crystal & space group & functional & result \\
\hline
Co$_{2}$IrW & Cmcm, #63 & r²SCAN & C$_{11}$ 487 GPa; C$_{12}$ 214 GPa; C$_{13}$ 171 GPa; C$_{22}$ 504 GPa; C$_{23}$ 132 GPa; C$_{33}$ 525 GPa \\
Al$_{4}$GaLa$_{2}$Zn$_{3}$ & P$\bar{4}$m2, #115 & r²SCAN & bare Drude plasma energy 3.75 eV; unscreened plasma energy (minimum over polarisation directions) 2.53 eV; ħω of the lowest plasmon 13.39 eV; fraction of incident sunlight absorbed by an opaque specimen 39 %; fraction of daylight transmitted by a 10-nm-thick film 17 %; width of the hyperbolic region 0.00 eV \\